Simulation summary

compound & symmetry & case & functional & remark & result \\
\hline
the reaction Ir(EtCp)(chd)* → Ir(cyclo[C(CHCH3)CHCHCHCH])(chd)* + H* on Ir(211) precovered with 1.6 (EtCp) per nm² & - & 1.82 nm² cell, chd: 1,3-cyclohexadiene & RPBE//rev-vdW-DF2 & - & E$_{TS}$ − E(gas-phase reactant) 2.50 eV \\
amorphous In-Zn oxide (In:Zn = 1:2) & - & O atom (bonded to 2 In and 2 Zn; 2.73 Å from the defect) at an O vacancy with one H 2.5 Å away (charge -1; as H on metal; the missing O was bonded to 1 In and 3 Zn; the metals nearest to the vacant site are In at 1.6 Å, Zn at 1.8 Å, Zn at 1.8 Å, Zn at 2.1 Å and In at 3.4 Å) & LAK on r2SCAN geometries & such values missed their lab check; a learned potential made the glass; it may ionize in a larger cell; metals trap two of the electrons, and in HSE06 such forms are almost never as stable as charge +1 & NQCC C_Q for ¹⁷O 1.80 MHz \\
monoclinic ZrO$_{2}$ & - & tantalum-oxygen pair (Ta$_{Zr}$–O$_{i}$), charge 0, spin 1/2, about C1 symmetry, nucleus: Zr with 8 O at 2.08 to 2.36 Å, 2.11 Å from the atom with the most spin & HSE06 hybrid DFT & this charge is never the stable one; the isotropic part is numerically unsure by about 3 MHz; the isotropic part lacks core polarization & ⁹¹Zr Fermi contact term A$_{iso}$ 16.4 MHz \\
3C-SiC & - & carbon-carbon pair (C$_{Si}$–C$_{Si}$), 3C polytype, charge +1, spin 1/2, about Cs symmetry, nucleus: C with 3 C at 1.52 to 1.53 Å, part of the defect, 2.69 Å from the atom with the most spin & PBEsol on HSE06 geometries & - & isotropic ¹³C hyperfine coupling constant 9.63 MHz; ¹³C anisotropic hyperfine parameter b (A∥ = a + 2b) -0.68 MHz; Voronoi atomic spin population ρ 0.006 electrons \\
aqueous cleavage of the Si-P bond of SiF3-PH2 (a cluster model of phosphorus-doped silicon) by HF & - & associative pathway, 3 additional explicit waters, etchant concentration 1 mol/L & LC-ωPBE-D3(BJ)/SMD//B3LYP-D4 & this method missed its lab check; the change with temperature is unreliable & base-10 logarithm of the per-bond Eyring rate in s⁻¹ at 80 °C and an etchant concentration of 1 mol L⁻¹ 5.9 \\
β-Si$_{3}$N$_{4}$(0001) surface terminated with 6.0 NH$_{2}$ and 6.0 NH per nm² & - & band of the rock of NH2 bonded to Si (3 modes per cell) at the reacting site after the step N-H* + SiMe3(NMe2) → N-SiMe2(NMe2)* + CH4, supercell cross-section 1.5 nm² & r2SCAN+rVV10 & such values missed their lab check in r2SCAN+rVV10; the product may have lower forms & harmonic vibrational frequency (intensity-weighted average) 895 cm-1; harmonic band position after H → D exchange 720 cm-1 \\
shorted FeCAP made of (001)-oriented Pca21 Hf$_{0.5}$Zr$_{0.5}$O$_{2}$ and (111)-oriented, titanium-terminated TiN electrodes & - & 8 cation planes thick, ordered alloy, rock-salt TiN strained to fit the film, single domain, polarization counted from cubic fluorite, with Sn in place of all the outermost cations at its top interface, polarized away from the top interface & PBEsol on r2SCAN+rVV10 geometries & not checked against measurements; an interface reacted; the film became distorted at an interface & normal component of the electric field within the film (negative if directed against the polarisation) -10.4 MV/cm \\
ordered In$_{0.5}$Al$_{0.5}$P & P$\bar{4}$m2, tetragonal & substitutional chromium on the indium site (Cr$_{In}$) & r2SCAN with HSE06 band edges & less sure for a partly filled d or f shell; a charge may not be stable; this method missed its lab check & E(2-/-) - E$_{VBM}$ 2.10 eV; E$_{CBM}$ - E(2-/-) 0.16 eV \\
C & Fd$\bar{3}$m, cubic & cadmium substitutional (Cd$_{C}$), q = +1, spin state 2S = 3 & r2SCAN + T-matrix & not checked against measurements; leaves out scattering by the defect's spin or reorientation & lowest phonon scattering resonance frequency (sharp or broad) from phase-shift analysis 5.2 THz \\
a single Cu adatom at an A step (with a square microfacet) of Hf(0001) & - & - & r2SCAN+rVV10 & this method missed its lab check on metal adatoms; the program warned about an electronic state; the slab's magnetism may be an artefact & atomic adsorption energy at the ascending step edge, relative to the free atom (negative if bound) -4.549 eV \\
bare β-Ga2O3(010) & - & ordered monolayer of the thiol C4H10S (R-SH → RS* + H*, R = butyl, H* on a surface anion), 1.46 molecules per nm², 1 per cell & rev-vdW-DF2 & not checked against measurements; the uncoated surface has a lower, rebuilt form & per-molecule reaction energy ΔE$_{r}$ (from the uncoated surface and gaseous reactant, ΔE$_{r}$ < 0 favorable) -2.99 eV; reaction energy per unit area relative to the uncoated surface and gas-phase molecules (negative = favorable) -4.3 eV/nm² \\
Si impurity in a Σ3(110) twist boundary of BCC W & - & substitutional solute on the W site, 1.17 atoms nm⁻² & r2SCAN meta-GGA & - & shortest silicon-tungsten distance 2.65 Å; Bader charge of the Si solute -0.44 e; expansion normal to the boundary relative to the clean boundary -0.03 Å \\
atomic N adsorbed on Ru(0001) precovered with 1.3 cod per nm² & - & 1.59 nm² cell, cod: 1,5-cyclooctadiene & r2SCAN+rVV10//rev-vdW-DF2 & the same calculation in rev-vdW-DF2 missed its lab check on clean surfaces; the clean surface's cell may differ in width & shift in adsorption energy vs. the clean surface (positive if weaker) -0.01 eV \\
otherwise H-covered Si(110) & - & band of the Si-H stretch of SiH bonded to Ge and two Si (2 modes per cell) at the reacting site after the step Si2H6(g) → Si2H5* + H* (at two bonded surface atoms (bare Si and bare Ge)), 1.3 nm² cell & r2SCAN+rVV10 & the product may have lower forms & harmonic vibrational frequency (intensity-weighted average) 2147 cm-1; ν$_{anh}$ (Morse estimate) 2068 cm-1; harmonic band position after H → D exchange 1544 cm-1 \\
Ga7AlAs8 & F-43m & P on Al's site, an ordered alloy & r2SCAN meta-GGA & - & QTAIM charge of the P atom with the defect in the +2 charge state -0.12 e; QTAIM charge of the P atom with the defect in the +1 charge state -0.04 e; QTAIM charge of the P atom with the defect in the 0 charge state 0.03 e \\
a-InGaO (In:Ga = 1:5) & - & Ga atom (bonded to 5 O; 3.12 Å from the defect) at interstitial H (charge -1; as H on metal; nearest metals Ga at 1.5 Å, Ga at 2.6 Å, Ga at 2.7 Å, In at 2.8 Å and Ga at 3.1 Å) & HSE06 on r2SCAN geometries & such values missed their lab check; a learned potential made the glass; usually not the lowest form at this charge; includes a lasting rearrangement of the glass & ⁷¹Ga quadrupolar coupling constant C_Q -14.0 MHz \\
reaction of RuH$_{2}$(O)F$_{2}$ with H$_{2}$ to form RuH$_{3}$(O)F and HF in the gas phase & - & - & CCSD(T)//ωB97X-D3(BJ) & the same calculation in ωB97M-V missed its lab check on transition metals' reaction enthalpies; a species has a lower, rearranged form & Δ$_{r}$H(298 K) -47.8 kJ/mol \\
MoS2 & - & recoiling S atom, 2H polytype, bonded to 3 Mo, 150-atom cell at 0 K, at r2SCAN+rVV10's lattice, kicked along [0.8 -1 0.2 -0.14], 60° from pointing at a bonded neighbour, on a line that passes 1.4 Å from the S atom 2.8 Å ahead, one trajectory after a recoil of 13.1 eV & r2SCAN molecular dynamics & - & E$_{pot}$(t = 39.86 fs) − E$_{pot}$(perfect crystal) 7.26 eV; E$_{pot}$(t = 58.88 fs) − E$_{pot}$(perfect crystal) 9.80 eV; E$_{pot}$(t = 89.54 fs) − E$_{pot}$(perfect crystal) 10.27 eV; E$_{pot}$(t = 132.98 fs) − E$_{pot}$(perfect crystal) 8.55 eV; E$_{pot}$(t = 198.81 fs) − E$_{pot}$(perfect crystal) 9.79 eV; E$_{pot}$(t = 294.36 fs) − E$_{pot}$(perfect crystal) 8.78 eV \\
AbC AcB-stacked antiparallel bilayer MgBr$_{2}$ & - & registry given bottom first, anions in caps & DFT-LDA & not checked against measurements & interlayer distance between facing atomic planes 3.138 Å; electrostatic potential jump from the vacuum below to the vacuum above 0.3 mV; frequency of the shearing vibration between rigid layers 14.9 cm-1; rigid-layer breathing mode frequency 31.8 cm-1; difference in mean electrostatic potential at the atomic sites (upper layer minus lower) -0.4 mV \\
SiH$_{2}$Cl$_{2}$* → SiH$_{2}$Cl* + Cl* on the Si-terminated CoSi$_{2}$(111) surface with 3.6 CO/nm² preadsorbed & - & cell cross-section 1.12 nm^2 & harmonic transition-state theory on RPBE//rev-vdW-DF2 & the reactant is unbound in this method, so this means little & log10 of the forward rate coefficient in s⁻¹ at 200 °C 0.7; log10 of the forward rate coefficient in s⁻¹ at 300 °C 2.6; log10 of the forward rate coefficient in s⁻¹ at 400 °C 4.0 \\
beryllium-doped wurtzite ZnO (25% of cation sites) & - & Zn$_{36}$Be$_{12}$O$_{48}$ SQS (one configuration), (0001) film strained biaxially by -1%, homogeneous +P to -P or reverse switching through the layered hexagonal structure & r2SCAN+rVV10 & - & average relative displacement of anions and cations on polarization reversal 1.246 Å; path-averaged Z* per anion -1.97 e \\
indium gallium zinc oxide (InGaZnO$_{4}$) & P2/m, monoclinic & tungsten-oxygen pair (W$_{In}$–O$_{i}$), cation-ordered structure, In site coordinated by 6 O, average distance 2.19 Å, total magnetic moment 1 μB for q = +2 and 0 μB for q = +1, metastable configuration for q = +2 & HSE06 hybrid DFT & one charge is never the lowest (negative U); from an extrapolated curve; such values missed their lab check & reorganization energy in charge state +2, from the optimized geometry of charge state +1 1.28 eV; S (q = +2, from the q = +1 geometry) 63 \\
amorphous In-Zn oxide (In:Zn = 1:1) & - & Zn atom (bonded to 4 O at 1.92 to 2.03 Å) (the 2nd highest in coupling of 3 such), defect-free, quenched sample 7 & HSE06 on r2SCAN geometries & such values missed their lab check; a learned potential made the glass & ⁶⁷Zn NQCC (C_Q) -17.0 MHz \\
amorphous In2O3 & - & O atom (bonded to 4 In; 3.02 Å from the defect) at interstitial H (charge -1; as H on metal; nearest metals In at 1.9 Å, In at 2.8 Å, In at 2.8 Å, In at 3.1 Å and In at 3.5 Å) & r2SCAN meta-GGA & not checked against measurements; a learned potential made the glass; usually not the lowest form at this charge; without the cell's charged background, about 0.2 eV higher per unit of positive charge; with the core hole its sign may differ & O 1s binding energy shift in the initial-state approximation, relative to the O mean in the pristine film 0.17 eV; initial-state chemical shift of the O 1s XPS binding energy from the same atom's defect-free value -0.07 eV \\